TASK predicts that V_O near the a-Al2O3/bixbyite-In2O3(001) interface (at a depth of 1.2 Å in amorphous Al2O3 from interface 1) (remark: one site in one model; shallow levels aren't counted; a lower structure may be missing) has a charge state q of lowest formation energy for EF from VBM to CBM of bixbyite In2O3 of 2 e.